Calculated properties

r2SCAN gives ZnH2Se2O8 (P21/c) a rms displacement along one axis at 0 K (Zn) of 0.046 Å, a rms displacement along one axis at 0 K (H) of 0.137 Å, a rms displacement along one axis at 0 K (Se) of 0.040 Å and a rms displacement along one axis at 0 K (O) of 0.067 Å.
r2SCAN predicts that zinc titanium nitride (I-42d) (at 600 kelvin) has a frequency below which heat is carried in 100 nm grains (50%) of 90 cm-1 and a frequency below which heat is carried in 100 nm grains (90%) of 213 cm-1.
r2SCAN predicts that Cu2 Ge1 S2 Se2 Zn1 (Fmm2) (remark: signs depend on the cell's orientation) has a piezoelectric strain coefficient (d15) of 1.0 pC/N, a piezoelectric strain coefficient (d24) of 1.2 pC/N, a piezoelectric strain coefficient (d31) of 0.2 pC/N, a piezoelectric strain coefficient (d32) of 0.2 pC/N and a piezoelectric strain coefficient (d33) of 1.0 pC/N.
r2SCAN+rVV10 predicts that the barium strontium telluride BaSrTe2 (R-3m) (at 300 kelvin) has a lattice thermal conductivity (a) of 7.0 W/(m K), a lattice thermal conductivity (b) of 7.0 W/(m K) and a lattice thermal conductivity (c) of 7.3 W/(m K).
r2SCAN+rVV10 gives Se2 Sr3 Te1 (P-3m1) an isochoric specific heat at 298 K of 0.266 J/(g K).
r2SCAN gives w-BN (P63mc) a mean longitudinal polar phonon of 161 meV.
HSE06 with spin–orbit coupling predicts that electrons in Ge1 O4 Sn1 (I41md) has a Seebeck coefficient at 300 K (doping 1e+18 per cm³) of -314 μV/K, a Seebeck coefficient at 300 K (doping 1e+19 per cm³) of -137 μV/K and a Seebeck coefficient at 300 K (doping 1e+20 per cm³) of -36 μV/K.
r2SCAN gives LaPdGe2 (Cmcm) a superconducting temperature at other mu star (0.10) of 1.4 K and a superconducting temperature at other mu star (0.16) of 0.39 K.
r2SCAN predicts that Cs3 N11 P6 (P4132) has a mean on site force constant (Cs) of 44 N/m, a mean on site force constant (P) of 774 N/m and a mean on site force constant (N) of 446 N/m.
HSE06 with spin–orbit coupling gives holes in strontium aluminum arsenide Sr3Al2As4 (C2/c) a highest power factor over relaxation time (300 K) of 3.3 ×10¹⁰ W/(m K² s), a highest power factor over relaxation time (600 K) of 8.4 ×10¹⁰ W/(m K² s) and a highest power factor over relaxation time (900 K) of 14 ×10¹⁰ W/(m K² s).
r2SCAN+U and HSE06 predicts that graftonite Fe3(PO4)2 (P21/c) has an electronic permittivity of 3.05, an ionic permittivity of 7.48, a refractive index of 1.75, a birefringence of 0.015, a reflectance below the gap of 0.074 and an electronic polarisability of 14.7 Å³ per formula unit. Experiment gives Fe3(PO4)2 (sarcopside, P21/c) a refractive index of 1.728 (at 589 nm, middle principal value, natural mineral).
HSE06 with spin–orbit coupling predicts that holes in antimony selenoiodide (Pnma) has a Seebeck coefficient at 300 K (doping 1e+18 per cm³) of 680 μV/K, a Seebeck coefficient at 300 K (doping 1e+19 per cm³) of 482 μV/K, a Seebeck coefficient at 300 K (doping 1e+20 per cm³) of 287 μV/K and a Seebeck coefficient at 300 K (doping 1e+21 per cm³) of 107 μV/K.
HSE06 with spin–orbit coupling predicts that electrons in cadmium zinc selenide CdZnSe2 (Pmn21) has a Seebeck coefficient at 600 K (doping 1e+18 per cm³) of -322 μV/K, a Seebeck coefficient at 600 K (doping 1e+19 per cm³) of -144 μV/K and a Seebeck coefficient at 600 K (doping 1e+20 per cm³) of -43 μV/K.
r2SCAN and r2SCAN+rVV10 gives the gallium aluminum telluride GaAlTe3 (Cc) a static permittivity of 11.7.
r2SCAN with spin–orbit coupling predicts that holes in lithium magnesium ruthenium hydride LiMg2RuH7 (P63/mmc) (remark: The holes are so heavy that they may hop rather than move in bands, which the calculation assumes) has a Seebeck coefficient at 900 K (doping 1e+18 per cm³) of 887 μV/K, a Seebeck coefficient at 900 K (doping 1e+19 per cm³) of 689 μV/K, a Seebeck coefficient at 900 K (doping 1e+20 per cm³) of 491 μV/K and a Seebeck coefficient at 900 K (doping 1e+21 per cm³) of 294 μV/K.
r2SCAN with spin–orbit coupling predicts that holes in Se5 Sr6 Te1 (C2/m) has a Seebeck coefficient at 600 K (doping 1e+18 per cm³) of 597 μV/K, a Seebeck coefficient at 600 K (doping 1e+19 per cm³) of 400 μV/K, a Seebeck coefficient at 600 K (doping 1e+20 per cm³) of 211 μV/K and a Seebeck coefficient at 600 K (doping 1e+21 per cm³) of 70 μV/K.
r2SCAN gives CsBa2Nb3O10 (P4/mmm) an electronic permittivity of 4.40, an ionic permittivity of 127, a refractive index of 2.10, a birefringence of 0.169, a reflectance below the gap of 0.126 and an electronic polarisability of 31.7 Å³ per formula unit.
r2SCAN with spin–orbit coupling gives As2 Ba2 Ge1 (P21/c) (remark: The undoped crystal's own electrons and holes change the coefficient by 10 μV/K or more up to 10¹⁸ per cm³ at 600 K and up to 10¹⁹ at 900 K, and the second set's often at heavier doping and lower temperature too. Those values, of which some even have their sign reversed, hang on the gap, and on giving electrons and holes the same relaxation time. r2SCAN usually makes a gap too narrow. HSE06 gives these bands a gap of 0.91 eV) a undoped Seebeck coefficient with scattering by density of states (600 K) of -29 μV/K and a undoped Seebeck coefficient with scattering by density of states (900 K) of -133 μV/K.
HSE06 with spin–orbit coupling gives holes in PtSi3P2 (P1) a Seebeck coefficient at 300 K (doping 1e+18 per cm³) of 434 μV/K, a Seebeck coefficient at 300 K (doping 1e+19 per cm³) of 250 μV/K, a Seebeck coefficient at 300 K (doping 1e+20 per cm³) of 119 μV/K and a Seebeck coefficient at 300 K (doping 1e+21 per cm³) of 40 μV/K.
r2SCAN gives Al1 O4 Rb1 Si1 (Pna21) a rms displacement along one axis at 298 K (Rb) of 0.147 Å, a rms displacement along one axis at 298 K (Al) of 0.081 Å, a rms displacement along one axis at 298 K (Si) of 0.079 Å and a rms displacement along one axis at 298 K (O) of 0.116 Å.
r2SCAN with spin–orbit coupling gives electrons in olivine-type Ca2SnS4 a Seebeck coefficient at 300 K (doping 1e+18 per cm³) of -597 μV/K, a Seebeck coefficient at 300 K (doping 1e+19 per cm³) of -399 μV/K, a Seebeck coefficient at 300 K (doping 1e+20 per cm³) of -202 μV/K and a Seebeck coefficient at 300 K (doping 1e+21 per cm³) of -48 μV/K.
r2SCAN+U gives the barium manganese oxide Ba2MnO3 (C2/c) (at 300 kelvin) a cubic forces at classical thermal displacements percent of harmonic of 20, a four phonon percent of heat carrying phonons scattering of 7 and a tunnelling percent of conductivity of 19.
r2SCAN with spin–orbit coupling predicts that holes in barium scandium sulfide BaSc2S4 (Pnma) has a Seebeck coefficient at 900 K (doping 1e+18 per cm³) of 682 μV/K, a Seebeck coefficient at 900 K (doping 1e+19 per cm³) of 485 μV/K, a Seebeck coefficient at 900 K (doping 1e+20 per cm³) of 292 μV/K and a Seebeck coefficient at 900 K (doping 1e+21 per cm³) of 130 μV/K.
r2SCAN predicts that zircon-type calcium chromate (at 300 kelvin) has a median free path (heat carriers) of 19 nm, a median speed (heat carriers) of 3.3 km/s and a median lifetime (heat carriers) of 4.7 ps.